orthorhombic ordered Ga₀.₅Al₀.₅As₀.₇₅Sb₀.₂₅ (space group Amm2) was studied in GFN1-xTB (tight binding), where its volume equals 23.9 Å³/atom.